- individual Mg atom on the (100) surface of Ta: PBEsol (remark: the same calculation in r2SCAN+rVV10 missed its lab check on metal adatoms) energy change on adsorbing an isolated atom on the surface (negative if bound) -1.779 eV
- loss of one H atom from adsorbed CH2C(O)CHCC to the Rh(100) surface, leaving CHC(O)CHCC* and H*: harmonic transition-state theory on r²SCAN+rVV10//rev-vdW-DF2 (remark: the same calculation in rev-vdW-DF2 missed its lab check on barriers) decadic logarithm of the forward rate coefficient in s⁻¹ at 200 °C 4.3, decadic logarithm of the forward rate coefficient in s⁻¹ at 300 °C 6.0, decadic logarithm of the forward rate coefficient in s⁻¹ at 400 °C 7.1, log10(k_rev/s⁻¹) at 300 °C, per site at unit coverages 7.7
- loss of one H atom from adsorbed CH3CH2O to the Ni(111) surface, leaving CH3CHO* and H*: rev-vdW-DF2 (remark: not checked against measurements) reaction energy relative to isolated adsorbed species, without coadsorbate interactions 0.22 eV
- SiH3Cl* → SiH2Cl* + H* on Co/Si-terminated CoSi(100) with 3.4 preadsorbed CH2CHCH2 per nm², lateral cell area: 1.17 nm²: optB88-vdW//rev-vdW-DF2 (remark: not checked against measurements; the layer rearranges into a higher form than its reference, and a lower one may exist; it may split as it lands) reaction energy relative to isolated adsorbed species, without coadsorbate interactions -0.32 eV
- reaction Co(Me-amd)2* + O* → Co(Me-amd)* + CH3NC(CH3)(O)NCH3* on Co(0001), Me-amd: N,N'-dimethylacetamidinate: rev-vdW-DF2 (remark: this method puts whole depositions too far uphill) reaction energy relative to isolated adsorbed species, without coadsorbate interactions 1.41 eV
- m-HfO2(001) (hydroxylated, 7.6 bridging OH per nm²), ordered monolayer of the aminosilane C22H49NSi (O-H* + R-SiMe2(NMe2) → O-SiMe2R* + HNMe2, R = octadecyl), 2.53 molecules/nm², 2 per cell: r²SCAN+rVV10 on rev-vdW-DF2 geometries (remark: not checked against measurements) SAM formation energy per molecule vs the unfunctionalized surface and gas-phase precursor (negative if exothermic) -2.11 eV
- tetragonal HfO2:Mg,Ta (P42/nmc, 3.12% Mg and 6.25% Ta relative to all cations), no applied stress, one SQS realization with cell contents Hf29Ta2MgO64: LDA (remark: not checked against measurements; the cell is held, and may deform if free) one third of the trace of the optical dielectric tensor 5.21
- dangling bond of N3≡Ga• type near the SiO2 interface with both polar faces of GaN, 0.7 Å into the GaN from interface 1, the Ga face, (0001), of GaN against SiO2, total charge +1, reaction: Ga-H + H on an anion → bare Ga + H2: r2SCAN (remark: one path at one site in one model; r2SCAN's zero-point terms may not suit the hybrids; not checked against measurements) E(TS) − E(neutral DB) − E(H2, gas) − E(hole at GaN VBM) -2.37 eV
- wurtzite AlN, substitutional yttrium on the aluminum site neighboring substitutional yttrium on the aluminum site, charge -1, spin 1/2, about Cs symmetry, nucleus: Y with 5 N at 2.15 to 3.03 Å, part of the defect and with the most spin, mean of 2 alike: HSE06 (remark: hardly checked against measurements for such a metal; the orbital term is left out, and may be large; the isotropic part lacks core polarization) ⁸⁹Y isotropic hyperfine coupling constant -48.9 MHz, anisotropic ⁸⁹Y hyperfine parameter b (A∥ = a + 2b) -11.0 MHz
- gas-phase dissociative ionization e⁻ + BCl2(hfac) → BCl2⁺ + hfac + 2 e⁻, hfac: hexafluoroacetylacetonato: B2GP-PLYP-D3(BJ)//ωB97X-D3(BJ) (remark: not checked against measurements) 0 K thermochemical threshold energy 12.88 eV
- pristine β-Si3N4(0001), N atom (in C11H22HfN3; bonded to 2 C and Hf, and to Si of the surface; one of 2 alike) of reacted HfCp(NMe2)3 (split into C11H22HfN3 (on N and Si) and H (on N)), surface coverage 0.67 nm⁻²: r²SCAN+rVV10 (remark: the surface is metastable, as it has a lower form; other products may be lower) length of the shortest nitrogen–carbon bond 1.48 Å, largest bonded N–C distance 1.50 Å, bonded N–Hf distance 2.37 Å, d(N–Si_surf) 1.86 Å, height relative to the topmost heavy atom of the surface before adsorption 1.5 Å
- OH-terminated α-cristobalite SiO2(101) with 4.9 single Si-OH groups per nm², band of the O-H stretch of OH bonded to Hf (the 2nd highest in wavenumber of 3 such; one mode per cell) at the reacting site before the step Hf-O-H* + TiCl4 → Hf-O-TiCl3* + HCl (earlier: HfCl4 binds at O-H and loses Cl as HCl, then H2O replaces the grafted group's Cl with OH, releasing HCl (three times)), A_cell = 1.6 nm²: rev-vdW-DF2 (remark: not checked against measurements) IR intensity per cell with the field normal to the surface 0.6 km/mol
- clean C54-TiSi2(001), O atom (bonded to S, and to Si and Ti of the surface) of intact adsorbed SO2, surface coverage 0.64 nm⁻²: PBEsol ΔSCF on r²SCAN+rVV10 geometries (remark: not checked against measurements; the thin slab distorts; the surface is metastable, as it has a lower form; at best metastable, as a reacted form is lower) O 1s binding energy shift relative to O bonded to S in gas-phase SO2 (work function of the adsorbate-free surface added) -4.01 eV
- rutile SnO2 [P42/mnm], Cr on Sn's site, charge +2, spin 1, about C2v symmetry, nucleus: Cr with 6 O at 1.67 to 2.26 Å, part of the defect and with the most spin: r²SCAN on HSE06 geometries site spin magnetisation (Voronoi-cell integration) 1.140 electrons
- bare Mo(110) substrate, ordered monolayer of the alcohol C4H10O (R-OH → RO* + ½ H2, R = butyl), 4.77 molecules/nm², 1 per cell: rev-vdW-DF2 (remark: this kind of calculation missed its lab check; such tilts were far too large) inclination of the molecular tails to the surface normal 40 deg
- Pt on S's site in free-standing monolayer 1T-SnS2: rev-vdW-DF2 (remark: not checked against measurements) E_f(q=0) relative to fcc Pt and α-S 1.68 eV
- clean Ge(111)-(2×2) with adatoms, reaction SiHCl3(g) → SiCl3* + H* (dissociative adsorption; SiCl3 goes to the Ge rest atom and H to the Ge adatom) at an adatom and the nearest rest atom (bare Ge and bare Ge), lateral cell area of 1.66 nm²: transition-state theory on RPBE//r²SCAN+rVV10 (remark: r2SCAN+rVV10 missed its lab check on barriers) log10 of the number of barrier crossings per second per free site from the gas at 1 Torr, 300 °C -8.5, log10 of the number of barrier crossings per second per free site from the gas at 1 Torr, 400 °C -7.0, log10 of the number of barrier crossings per second per free site from the gas at 1 Torr, 500 °C -6.0
- m-ZrO2, substitutional hafnium on the zirconium site neighboring substitutional titanium on the zirconium site, charge -1, spin 1/2, about C1 symmetry, nucleus: Ti with 7 O at 2.03 to 2.34 Å, part of the defect and with the most spin: DD-PBE0 on HSE06 geometries (remark: transition-metal guests' couplings missed their lab check; the orbital term is left out, and may be large) dipolar hyperfine constant T for ⁴⁷Ti (A∥ = a_iso + 2T) 16.3 MHz
- AlSb [F-43m], recoiling Sb atom, bonded to 4 Al, 144-atom cell at 0 K, kicked along [0.17 -1 0.01], 48° from pointing at a bonded neighbour, on a line that passes 1.8 Å from the Al atom 4.8 Å ahead, one trajectory after a recoil of 14.3 eV: r²SCAN molecular dynamics ΔE_pot at 7.57 fs (relative to the pristine crystal) 0.56 eV, ΔE_pot at 9.98 fs (relative to the pristine crystal) 0.93 eV, ΔE_pot at 14.92 fs (relative to the pristine crystal) 1.79 eV, ΔE_pot at 22.73 fs (relative to the pristine crystal) 2.94 eV, ΔE_pot at 34.12 fs (relative to the pristine crystal) 4.10 eV, ΔE_pot at 53.52 fs (relative to the pristine crystal) 6.58 eV
- Al on Zn's site near the interface of amorphous Al2O3 on amorphous InGaZn4O7, 0.0 Å into the amorphous Al2O3 from interface 2, at a site bonded to 3 O: HSE06 (remark: one site in one model) net magnetic moment (spin only) in charge state +1 0.00 Bohr magnetons, length of the shortest bond formed by the Al atom, with O, charge state +1 1.820 Å, Q(Al) from IAO analysis, charge state +1 1.32 e
- (Nd, Al) co-substituted perovskite BaTiO3 (1 Nd on Ba sites and 1 Al on Ti sites per 8 formula units), one special quasirandom structure relaxed to zero stress, space group R3m, pseudocubic a ≤ b ≤ c: LDA (remark: the same calculation in PBEsol on the r2SCAN+rVV10 structure missed its lab check) optical dielectric constant ε_opt (E ∥ a) 6.16, high-frequency relative permittivity ε∞ in the b direction 6.16, optical-frequency dielectric constant for E ∥ c 6.16
- hydroxylated MgO(111), with 13.1 bridging OH per nm², recoil ejection of OH from the surface, COM kick to OH along the outward normal, E_recoil = 6.9 eV, 3 O-Mg bonds to slab, group's O at depth 0.96 Å from topmost atom, A_cell = 0.91 nm², T = 0 K, one run: r²SCAN molecular dynamics (remark: the fragment may still share charge with the slab where its flight was stopped) change in OH height from 0 to 54.31 fs 3.52 Å
- a-InGaO (In:Ga = 1:2), In atom (bonded to 5 O; 3.59 Å from the defect) at an O vacancy (charge 0; the missing O was bonded to 3 In and 1 Ga; nearest metals Ga at 1.8 Å, In at 2.0 Å, In at 2.0 Å, In at 2.8 Å and In at 3.6 Å): r2SCAN (remark: such values missed their lab check, which had only other elements; a learned potential made the glass) ¹¹⁵In quadrupolar coupling constant C_Q 192 MHz, EFG tensor asymmetry 0.44
- reaction Al(hfac)I2* → AlI2* + hfac* on Al/Cu-terminated θ-CuAl2(101), hfac: hexafluoroacetylacetonate: harmonic transition-state theory on r²SCAN+rVV10//rev-vdW-DF2 (remark: the same calculation in rev-vdW-DF2 missed its lab check on barriers; the surface itself rearranges; DFT didn't follow the whole path) log10(k_rev/s⁻¹) at 300 °C, per site at unit coverages 9.3